First-principles data

[LAK on r²SCAN geometries] amorphous InGaZnO4 generated with a cooling rate of 3 K/ps, O atom (bonded to 1 In and 3 Zn at 1.97 to 2.17 Å), no defects, quench #7 (remark: such values missed their lab check; a learned potential made the glass): ¹⁷O quadrupolar coupling constant C_Q = -2.26 MHz